| Crystal | Case | Functional | Result |
|---|---|---|---|
| TS2 for aqueous cleavage of the Si-Si bond of SiF3-SiH3 (silicon cluster model) by NH2O⁻ | 3 further explicit waters, etchant at 1 mol/L, associative path; at this point: Si-O forms and H transfer | ωB97M-V/SMD//B3LYP-D4 | Si-Si Wiberg bond order (bond to the leaving group) 0.88; intrinsic atomic orbital charge on the central Si 1.60 e; intrinsic atomic orbital charge on the leaving Si 0.28 e; Si-O Wiberg bond order (forming bond) 0.13 |
| the first transition state in the aqueous oxidation of the Si-Si bond of Si(OH)F-Si on an edge of a ten-atom cage cut from silicon and capped with H, as on a (100) face (a cluster model of silicon) by H2O2 with HCl | 3 further explicit waters, etchant at 1 mol/L, its parts already together, multistep oxidation; at this point: Si-O forms and 2 H transfers | ωB97M-V/SMD//B3LYP-D4 | Si-Si Wiberg bond order (bond to the leaving group) 0.90; intrinsic atomic orbital charge on the central Si 1.14 e; intrinsic atomic orbital charge on the leaving Si -0.02 e; Si-O Wiberg bond order (forming bond) 0.40 |
| first intermediate in the aqueous cleavage of the Si-Si bond of Si(OH)3-Si(SiH3)(GeH3)2 (a cluster model of SiGe) by F⁻ | 3 further explicit waters, etchant at 1 mol/L, associative path; at this point: adduct | ωB97M-V/SMD//B3LYP-D4 | Si-Si Wiberg bond order (bond to the leaving group) 0.82; intrinsic atomic orbital charge on the central Si 1.60 e; intrinsic atomic orbital charge on the leaving Si -0.18 e; Si-F Wiberg bond order (new bond) 0.40 |
| the first transition state in the aqueous cleavage of the Si-Si bond of SiH(OSiH3)2-SiH3 (a cluster model of silicon's native oxide) by HF2⁻ with NH4⁺ | 3 further explicit waters, etchant at 1 mol/L, its parts already together, associative path; at this point: Si-F forms and 2 H transfers | ωB97M-V/SMD//B3LYP-D4 | Si-Si Wiberg bond order (bond to the leaving group) 0.93; intrinsic atomic orbital charge on the central Si 1.21 e; intrinsic atomic orbital charge on the leaving Si 0.34 e; Si-F Wiberg bond order (forming bond) 0.09 |